First-principles data

Within LDA, the intermetallic NbIrCo (112̄0) surface [P6₃/mmc, #194] (8.4 Å film) is found to have a work function Φ of 4.93 eV.
Within EAM (force field), the intermetallic Co₂Pt₃Cu (101) surface [P4/mmm, #123] (5.2 Å film) is found to have a surface formation energy of 2.55 J/m^2.
Within r²SCAN, the (010) surface plane of thallium manganese chloride TlMnCl₃ [Pnma, #62] (5.6 Å film) is found to have a largest atomic spin magnetic moment of 4.386 μB.
the Bi₃SbS₆ (100) surface [Cmc2₁, #36] (10.9 Å film) was studied in PBEsol (remark: doubtful: the cells may differ in a second way, such as a distortion that only some of them made, so their differences needn't come from the stated change), where its ionization potential (IP) equals 5.17 eV.
A Sn dopant on a Sb site in calcium palladium antimonide Ca₆PdSb₂ [P6̄2m, #189] (25% Sn) was studied in HSE06, where its DOS near EF (about ±0.4 eV) equals 0.514 states/eV per atom.
In the lab, AgAlS2 (chalcopyrite, I-42d) shows a band gap of 3.13 eV. Within HSE06, the silver aluminum sulfide AgAlS₂ [Fdd2, #43] is found to have a calculated Eg of 3.17 eV.
The (100) surface of Rb2AgCl7 [C2/m] (10.0 Å film) was studied in LDA, where its ionization potential (IP) equals 6.01 eV.
A neutral Mn vacancy in manganese mercury selenide MnHgSe₂ [P6₃/mmc, #194] (32-atom cell) was studied in r²SCAN, where its average nearest-neighbor outward relaxation at the defect site equals 0.076 Å and its largest atomic shift in the host crystal equals 0.137 Å.